Simulation summary

r²SCAN+rVV10 predicts that the reaction H2 → H* + H* (dissociative adsorption) on bare GaN(10-10) (0.99 nm² cell) (remark: this method missed its lab check on barriers) has an energy barrier measured from the adsorbed state of 0.10 eV, an ETS relative to separated reactants of -0.08 eV, a reverse activation barrier Ea(rev) of 1.37 eV and an overall barrier height, largest energy difference between any state and a later, higher one of 0.10 eV. transition-state theory with Eckart tunneling on ωB97M-V//ωB97X-D3(BJ) predicts that the homogeneous gas reaction OsO₄ + H₂S → OsO₃(OH)(SH) (addition route) (remark: not checked against measurements; may be far slower at low pressure) has a log10 of the high-pressure-limit rate constant (cm³ molecule⁻¹ s⁻¹) at 100 °C of -29.8, a log10 of the high-pressure-limit rate constant (cm³ molecule⁻¹ s⁻¹) at 200 °C of -26.4, a log10 of the high-pressure-limit rate constant (cm³ molecule⁻¹ s⁻¹) at 300 °C of -24.0 and a log10 of the high-pressure-limit rate constant (cm³ molecule⁻¹ s⁻¹) at 400 °C of -22.3. r²SCAN+rVV10 on rev-vdW-DF2 geometries gives an ordered monolayer of the carboxylic acid C5H10O2 (R-COOH → RCOO* + ½ H2, R = butyl) on bare Ru(10-10) (remark: not checked against measurements; a small difference, which magnifies errors) a grafting energy per additional molecule between grafting densities of 3.49 and 4.36 nm⁻² (negative = favourable) of -2.3 eV. HISS gives a near-interface Se vacancy with one extra F atom in the a-HfO₂/1L WSe₂ stack (interface 1, 1.6 Å deep in the monolayer WSe₂) (remark: one site in one model; shallow levels aren't counted; includes a wider rearrangement of the stack; its depth differs with its charge) a charge state with the lowest formation energy for EF at the CBM of ML WSe₂ of -3 e. RPBE//r²SCAN+rVV10 predicts that the reaction SiH2Cl* → SiH2* + Cl* (decomposition of an adsorbed fragment; the group's Cl moves to a surface Si atom that is three or more bonds from its site, and its Si atom bonds to a surface Si atom that is two bonds from its site) at the two atoms of one dimer (Si-SiH2Cl and Si-Cl) on otherwise bare Si₀.₅Ge₀.₅(001)-2×1 surface, biaxially strained by −2.0% to match the in-plane lattice of Si (2.36 nm² surface cell) (remark: not checked against measurements; a state with two lone dangling bonds may have a lower, spin-polarized form; one random arrangement of the alloy; the reference surface relaxed to a lower form) has a reaction energy (negative = exothermic) of -0.29 eV. r²SCAN+rVV10//rev-vdW-DF2 gives WCl₆* → WCl₅* + Cl* on W-precovered, Si-terminated tetragonal WSi₂(112) (18.5 W/nm²) (surface cell area 1.24 nm²) (remark: the same calculation in rev-vdW-DF2 missed its lab check on clean surfaces' barriers; the layer is metastable; only an estimate, as no saddle converged; the clean surface's value is doubtful; it binds differently on the clean surface) a TS energy shift, covered minus clean surface, gas-referenced of -3.67 eV. HSE06 predicts that a Fe-on-La substitution (Fe_La) in A-type lanthanum oxide (N↑ − N↓ equivalent to 4 μB at q = -1 and 3 μB at q = -2) (remark: it has rearranged away from the named sites; such energies were too low in their lab check) has a Franck-Condon photoionization energy for electron release from charge -2 of 2.52 eV. HSE06 ΔSCF on r²SCAN+rVV10 geometries gives an N atom (bonded to 2 C and Zr, and to Si of the surface; one of 2 alike) of intact adsorbed ZrCp(NMe2)3 on clean Si(100)-p(2×2) with buckled dimers (surface concentration Γ = 0.85 nm⁻²) (remark: not checked against measurements; partly dissociated, with a bond stretched by over 18%) a ΔBE N 1s vs. isolated ZrCp(NMe2)3 molecule (N bonded to 2 C and Zr, 3-atom average) of 1.59 eV. r²SCAN gives a C–Na defect pair (C_Si–Naᵢ) in α-quartz silica (ground-state configuration in each charge state) (remark: the pair may not be bound; the supercell may bias an open shell's anisotropy; not checked against measurements) a lowest principal elastic dipole moment at charge +2 and EF = Ev (positive sign: defect expands the lattice) of -6.2 eV, an elastic dipole tensor, middle principal component, q = +2, EF at VBM, positive if the defect expands the lattice of -2.4 eV and a largest eigenvalue of the defect force-dipole tensor at charge +2, with the Fermi level at the valence band edge (positive when the defect expands the lattice) of 8.3 eV. PBEsol on r²SCAN geometries predicts that interstitial O (2.5 Å into the electrode from the electrode's outer plane; nearest its centre are O at 0.0 Å, W at 1.9 Å and W at 1.9 Å) in a stack of monoclinic HfO₂(010) between tungsten(110) electrodes (remark: atoms' shifts narrowly missed their lab check; one small model of the interface) has a change in initial-state W 4f binding energy caused by the defect at one atom 3.4 Å from its centre of 0.01 eV, an initial-state ΔBE(W 4f) due to the defect (avg. of 2 atoms, 3.5 Å from defect center) of 0.03 eV, an initial-state ΔBE(W 4f) due to the defect (avg. of 3 atoms, 3.7 Å from defect center) of 0.02 eV, an initial-state contribution to the defect-induced W 4f binding-energy shift ΔEB of an individual atom 3.8 Å from the defect center (algebraically lower of 2 distinct shifts at that distance) of 0.00 eV and a change in W 4f binding energy on introducing the defect (initial-state model, single atom, higher in value of 2 kinds of site 3.8 Å from the defect centre) of 0.06 eV. DD-r²SCAN predicts that a B–N defect pair (B_Si–N_O) in disilicon dinitride oxide (Si₂N₂O) [Cmc2₁] (ground-state configuration in each charge state) (remark: not checked against measurements) has a (1+/0) CTL above the VBM of 1.58 eV, a linear pressure coefficient of ε(+1/0) − E_VBM of -17 meV/GPa and a rate of change with pressure of EC − ET for the (+1/0) level of 80 meV/GPa. HSE06 predicts that a Ru-on-Zr substitution (Ru_Zr) in monoclinic zirconia [P2₁/c] (charge +1, spin 3/2, about C1 symmetry, nucleus: O with 1 Ru at 2.04 Å and 3 Zr at 2.19 to 2.34 Å, 2.04 Å from the atom with the most spin) has an integrated p spin density inside the atomic PAW sphere of 0.055 electrons. r²SCAN+rVV10 on rev-vdW-DF2 geometries gives an ordered monolayer of the phosphonic acid C8H19O3P (R-PO(OH)2 → RPO3H* + ½ H2, R = octyl) on pristine Cu(110) (coverage 4.46 molecules nm⁻², 2 per surface cell) (remark: not checked against measurements) a surface work function prior to functionalisation of 4.55 eV. LAK with a full core hole on r²SCAN geometries gives a hydroxyl's O at interstitial H (charge +1) in a-InGaZnO (In:Ga:Zn = 3:2:1) (remark: such values missed their lab check; a learned potential made the glass; some sites include a lasting rearrangement of the glass) a site-averaged O K-edge onset shift ΔE_onset (32 sites, relative to the same atom in the defect-free cell) of 1.86 eV, an edge-onset shift ΔE in the O K-edge absorption spectrum versus the same atom in the defect-free host, lowest of 32 sites of 0.86 eV, an O K-edge absorption onset shift relative to the same atom without the defect, maximum over 32 sites of 2.50 eV, a 1σ(ΔE_onset) for O K-edge absorption over 32 sites of 0.40 eV, an O K-edge onset shift relative to the same atom without the defect, averaged over the 3 sites bonded to 1 Ga and 1 Zn of 1.71 eV and an average defect-induced shift in the absorption onset of the O K edge, same atom with and without the defect, for the 4 absorbing sites bonded to 2 In of 1.34 eV. HSE06 predicts that a Li–Li defect pair (Li_Zn–Li_Zn) in IGZO (InGaZnO₄) [P2/m] (ordered cations, spin moment of 1 μB in the +1 charge state and 0 μB in the 0 charge state) has a (1+/0) CTL above the VBM of 0.42 eV and a (1+/0) CTL below the CBM of 2.60 eV. ωB97M-V without VV10//ωB97X-D3(BJ) predicts that gaseous WCl5(OSiMe3) (name: pentachloro(trimethylsiloxo)tungsten) (remark: not checked against measurements) has a mean static electronic polarisability of 28.6 Å³.